We ran MACE-MPA-0 (machine-learned potential) on Mg2PbSi in P6_3/mmc and found that its wavenumber of the lowest-lying optical phonon at the Brillouin zone centre (negative if imaginary) is -94.37 cm⁻¹. When SnCdTe2 in R-3m is calculated with PBEsol, the wavenumber of the lowest-lying optical phonon at the Brillouin zone centre (negative if imaginary) is 64.72 cm⁻¹. We ran PET-OMat-S (machine-learned potential) on Cs2LiBiCl6 in P4/mmm and found that its wavenumber of the lowest-lying optical phonon at the Brillouin zone centre (negative if imaginary) is -124.9 cm⁻¹. We ran MACE-MPA-0 (machine-learned potential) on PbHg3SeTe3 in P4/mmm and found that its wavenumber of the lowest-lying optical phonon at the Brillouin zone centre (negative if imaginary) is -42.36 cm⁻¹. We ran PBE on a 2D sheet of NiBr2 and found that its wavenumber of the lowest-lying optical phonon at the Brillouin zone centre (negative if imaginary) is 98.28 cm⁻¹. When a 2D sheet of BSb is calculated with PET-OMat-S+D3(BJ) (machine-learned potential), the wavenumber of the lowest-lying optical phonon at the Brillouin zone centre (negative if imaginary) is 121.6 cm⁻¹. When Al2NP in P3m1 (+2% biaxial strain in the (11-20) plane) is calculated with PET-OMAD-S (machine-learned potential), the wavenumber of the lowest-lying optical phonon at the Brillouin zone centre (negative if imaginary) is 145.5 cm⁻¹. When NiRu2 in P-3m1 is calculated with PBEsol, the wavenumber of the lowest-lying optical phonon at the Brillouin zone centre (negative if imaginary) is 109.2 cm⁻¹. When CoAl3 in P4/mmm (+0.8% biaxial strain in the (001) plane) is calculated with PBEsol, the wavenumber of the lowest-lying optical phonon at the Brillouin zone centre (negative if imaginary) is 101.2 cm⁻¹. We ran PET-OMAD-S (machine-learned potential) on ordered Cd0.5Zn0.5Te in P3m1 (-1.5% biaxial strain in the (0001) plane) and found that its wavenumber of the lowest-lying optical phonon at the Brillouin zone centre (negative if imaginary) is 33.37 cm⁻¹. We ran PBEsol on LiNbCl6 in R-3 and found that its wavenumber of the lowest-lying optical phonon at the Brillouin zone centre (negative if imaginary) is 72.69 cm⁻¹, its average high-frequency dielectric constant is 4.396, its orientationally averaged refractive index in the long-wavelength limit is 2.096 and its birefringence Δn (ne − no) is 0.045. When BaPbTi2O6 in P4/mmm (at 15 GPa) is calculated with PET-OMAD-S (machine-learned potential), the wavenumber of the lowest-lying optical phonon at the Brillouin zone centre (negative if imaginary) is 33.14 cm⁻¹. We ran PET-OMat-S (machine-learned potential) on Nb3Co in Pm-3n and found that its wavenumber of the lowest-lying optical phonon at the Brillouin zone centre (negative if imaginary) is 120.5 cm⁻¹. We ran LDA on ordered In0.75Ga0.25As in P-43m (on the lattice of In3GaSb4) (remark: doubtful) and found that its wavenumber of the lowest-lying optical phonon at the Brillouin zone centre (negative if imaginary) is 60.13 cm⁻¹. We ran PBE on K2TlIn in F-43m and found that its wavenumber of the lowest-lying optical phonon at the Brillouin zone centre (negative if imaginary) is 61.14 cm⁻¹. When SnAl2 in P-3m1 is calculated with PBE, the wavenumber of the lowest-lying optical phonon at the Brillouin zone centre (negative if imaginary) is 49.14 cm⁻¹. We ran PBE on magnesite (MgCO3) and found that its wavenumber of the lowest-lying optical phonon at the Brillouin zone centre (negative if imaginary) is 202.8 cm⁻¹. We ran PET-OMat-S+D3(BJ) (machine-learned potential) on ordered Sc0.5In0.5N in P-4m2 and found that its wavenumber of the lowest-lying optical phonon at the Brillouin zone centre (negative if imaginary) is 155.0 cm⁻¹. When B4 ZnO is calculated with LDA, the wavenumber of the lowest-lying optical phonon at the Brillouin zone centre (negative if imaginary) is 94.64 cm⁻¹. We ran PBEsol on ScTiO3 in Pm-3m (at 4 GPa) and found that its wavenumber of the lowest-lying optical phonon at the Brillouin zone centre (negative if imaginary) is -201.1 cm⁻¹. When PtLiSi in F-43m (+3% biaxial strain in the (001) plane) is calculated with AM05, the wavenumber of the lowest-lying optical phonon at the Brillouin zone centre (negative if imaginary) is 246.9 cm⁻¹. We ran PBE on delta-TiH2 (at 6 GPa) and found that its wavenumber of the lowest-lying optical phonon at the Brillouin zone centre (negative if imaginary) is 1170 cm⁻¹. When Fe3CoNi2 in P3m1 is calculated with PET-OMat-S (machine-learned potential), the wavenumber of the lowest-lying optical phonon at the Brillouin zone centre (negative if imaginary) is 81.99 cm⁻¹. When CuPt-ordered GaP0.5As0.5 is calculated with PBE, the wavenumber of the lowest-lying optical phonon at the Brillouin zone centre (negative if imaginary) is 69.06 cm⁻¹. We ran revPBE on Li3Au in Fm-3m and found that its wavenumber of the lowest-lying optical phonon at the Brillouin zone centre (negative if imaginary) is 171.2 cm⁻¹. When Al2AsSb in P3m1 is calculated with r²SCAN, the wavenumber of the lowest-lying optical phonon at the Brillouin zone centre (negative if imaginary) is 61.54 cm⁻¹. When K3Cd2Cl7 in I4/mmm is calculated with PET-OMat-S (machine-learned potential), the wavenumber of the lowest-lying optical phonon at the Brillouin zone centre (negative if imaginary) is -30.66 cm⁻¹. We ran optB88-vdW on 1T-CrSe2 and found that its wavenumber of the lowest-lying optical phonon at the Brillouin zone centre (negative if imaginary) is 137.7 cm⁻¹. We ran LDA on alpha-SnSe in Pnma (-0.8% biaxial strain in the (100) plane) and found that its wavenumber of the lowest-lying optical phonon at the Brillouin zone centre (negative if imaginary) is 33.05 cm⁻¹. We ran PBEsol on GaAlNP in P3m1 (+1% biaxial strain in the (0001) plane) and found that its wavenumber of the lowest-lying optical phonon at the Brillouin zone centre (negative if imaginary) is 116.1 cm⁻¹. When RbPb2PBr2 in P-6m2 (+1% biaxial strain in the (0001) plane) is calculated with PBE, the wavenumber of the lowest-lying optical phonon at the Brillouin zone centre (negative if imaginary) is 28.17 cm⁻¹. When In3Li5O4 in Pm is calculated with SevenNet-l3i5 (machine-learned potential) (remark: doubtful: it relaxed to a cell whose proportions differ from the given one's by over 8%), the wavenumber of the lowest-lying optical phonon at the Brillouin zone centre (negative if imaginary) is -213.7 cm⁻¹.